Simulation summary

NaCl-type Al0.75Sc0.25N with titanium substituting for 8.33% of the cations and carbon for 8.33% of the anions, cell and ions relaxed to zero stress, single Al32Sc12Ti4C4N44 SQS cell; r2SCAN+rVV10; mean net Bader charge of Al 2.52 e; mean net Bader charge of Sc 1.88 e; mean net Bader charge of Ti 1.98 e; mean net Bader charge of N -2.31 e; mean net Bader charge of C -2.41 e
AlN with dual cation substitution by Zn (16.7%) and Zr (16.7%) in the layered-hexagonal (h-BN-type) phase, layers held planar, +3% biaxial strain relative to the wurtzite phase's (0001) plane, one Al32Zn8Zr8N48 SQS cell; r2SCAN+rVV10; mean net Bader charge of Al 2.52 e; mean net Bader charge of Zn 1.12 e; mean net Bader charge of Zr 2.30 e; mean net Bader charge of N -2.25 e
AlN with dual cation substitution by Sr (25%) and Ti (25%) in the layered-hexagonal (h-BN-type) phase, layers held planar, cell and ions relaxed to zero stress, single Al24Sr12Ti12N48 SQS cell; r2SCAN+rVV10; mean net Bader charge of Al 2.48 e; mean net Bader charge of Sr 1.41 e; mean net Bader charge of Ti 2.01 e; mean net Bader charge of N -2.09 e
B1-phase AlN with Zn occupying 25% and Mo occupying 8.33% of cation sites, cell and ions relaxed to zero stress, single Al32Zn12Mo4N48 SQS cell; r2SCAN+rVV10; mean net Bader charge of Al 2.53 e; mean net Bader charge of Zn 1.21 e; mean net Bader charge of Mo 2.35 e; mean net Bader charge of N -2.19 e